Computed values

Q: What does TASK give for Ta2VCo2Ru [C2/m]?
A: The electronic DOS in a window of about ±0.2 eV centered on the Fermi energy is 0.965 states/eV per atom.